DFT results

Ag3Au3O4 (R-3m), +3.6% axial strain along [0001] at fixed cross-section by r2SCAN meta-GGA → ⟨d_NN⟩ 2.024 angstrom, shortest Ag–X distance (X in the first shell) 2.027 angstrom, longest center-to-vertex distance in the Ag coordination polyhedron 2.027 angstrom
PbMnWO6 (P312), on the lattice of BaMnWO6 by r2SCAN meta-GGA → ⟨d_NN⟩ 1.999 angstrom, mean distance between the lead site and the 6 closest atoms 2.654 angstrom
Zn3InAlSe6 (R3), ε_biax = +3% in the (0001) plane, all other strains zero by HSE06 hybrid DFT → ⟨d_NN⟩ 2.454 angstrom, shortest Zn–X distance (X in the first shell) 2.423 angstrom, longest center-to-vertex distance in the Zn coordination polyhedron 2.605 angstrom
defect chalcopyrite cobalt thiogallate, uud state by DFT (PBEsol) → ⟨d_NN⟩ 2.246 angstrom
Hg3SnS4 (Pm-3m), same cell size and shape as Pb3SnS4 by DFT (PBEsol) → ⟨d_NN⟩ 2.933 angstrom, mean distance between the mercury site and the 6 closest atoms 2.933 angstrom
PtPdGeSi (Pm), +2% axial strain along [001] at fixed cross-section by r2SCAN meta-GGA → ⟨d_NN⟩ 2.468 angstrom, shortest Pt–X distance (X in the first shell) 2.405 angstrom, longest center-to-vertex distance in the Pt coordination polyhedron 3.077 angstrom
MnGa6 (Cmcm) by DFT (PBEsol) → ⟨d_NN⟩ 2.498 angstrom, unit cell dimension a 7.469 angstrom, unit-cell edge length c 8.874 angstrom, avg. 1NN shell distance (Ga site) 2.849 angstrom
PAt3 (R-3), +1.5% (0001) biaxial strain by rev-vdW-DF2 (remark: doubtful: the cell may not be fully relaxed) → ⟨d_NN⟩ 2.763 angstrom, shortest P–X distance (X in the first shell) 2.763 angstrom, longest center-to-vertex distance in the P coordination polyhedron 3.099 angstrom
Mn4CoAl5 (P4/mmm), ε_biax = +1% in the (001) plane, all other strains zero by r2SCAN meta-GGA → ⟨d_NN⟩ 2.586 angstrom, shortest Mn–X distance (X in the first shell) 2.635 angstrom, longest center-to-vertex distance in the Mn coordination polyhedron 2.780 angstrom
PbZn5Se6 (P3m1), same cell size and shape as PbZn5S6 by r2SCAN meta-GGA → ⟨d_NN⟩ 2.380 angstrom, avg. 1NN shell distance (Se site) 2.349 angstrom
beta-plutonium(III) oxide, +3.6% axial strain along [11-20] at fixed cross-section by DFT (PBEsol) → ⟨d_NN⟩ 2.335 angstrom, shortest O–X distance (X in the first shell) 2.277 angstrom, longest center-to-vertex distance in the O coordination polyhedron 2.633 angstrom
3R-niobium disulphide (R3m), +3% axial strain along [11-20] at fixed cross-section by r²SCAN+D3(BJ) → ⟨d_NN⟩ 2.474 angstrom, shortest S–X distance (X in the first shell) 2.472 angstrom, longest center-to-vertex distance in the S coordination polyhedron 2.491 angstrom
TaWNb2Si4As4 (I4mm), same cell size and shape as TaWNb2Si4P4 by r2SCAN meta-GGA → ⟨d_NN⟩ 2.543 angstrom, mean distance between the arsenic site and the 9 closest atoms 2.783 angstrom
ZrTiTa2Nb4Ge4 (Pmm2), on the lattice of ZrTiTa2V4Ge4 by r2SCAN meta-GGA → ⟨d_NN⟩ 2.562 angstrom, mean distance between the niobium site and the 8 closest atoms 2.612 angstrom
HfTiSn4Al6 (I-42m), on the lattice of HfTiGa4Al6 by r2SCAN meta-GGA → ⟨d_NN⟩ 2.624 angstrom, mean distance between the tin site and the 9 closest atoms 2.826 angstrom
BaAg2AlTe4 (I-42m), same cell size and shape as BaAg2AlSe4 by r2SCAN meta-GGA → ⟨d_NN⟩ 2.626 angstrom, mean distance between the tellurium site and the 3 closest atoms 2.597 angstrom